LiMgBe2H7 (C2); DFT (r2SCAN); cell volume per atom 8.5 Å^3/atom
Bi2Cd2Rb (P-3m1); DFT (r2SCAN); E_f -0.23 eV atom⁻¹
Cl5FeTl3 (I4/mcm); DFT (r2SCAN); bipolar splitting energy 0.00 eV
As2Co2MnV (I-42d); DFT (r2SCAN); cell volume per atom 14.0 Å^3/atom
BaCO3 (Pmmn); r²SCAN+rVV10; E_f -2.47 eV atom⁻¹ [expt.: BaCO3 (witherite, Pnma): formation enthalpy = -1216.3 kJ/mol (298 K)]
AsCeMnO (P4/nmm); DFT (r2SCAN); cell volume per atom 18.5 Å^3/atom
CaCl6Cs2V (Fm-3m); DFT (PBE); cell volume per atom 29.1 Å^3/atom
CuLuTe2 (P3m1); DFT (r2SCAN); K0 56 GPa
Cs2MnO2 (I4/mmm), transition: Néel; r²SCAN+rVV10 fit to orders, Monte Carlo; T_N (fit to magnetic configurations) 114 K
sodium bisulphate (Cc); r²SCAN+rVV10; E_f -1.65 eV atom⁻¹ [expt.: NaHSO4 (P-1): formation enthalpy = -1125.5 kJ/mol, or -1.6664 eV/atom (298 K)]
F3Fe2O5V2 (Amm2); r²SCAN+U; cell volume per atom 10.6 Å^3/atom
Hg2Pd3Se6Ti (P-3m1); DFT (r2SCAN); E_f -0.57 eV atom⁻¹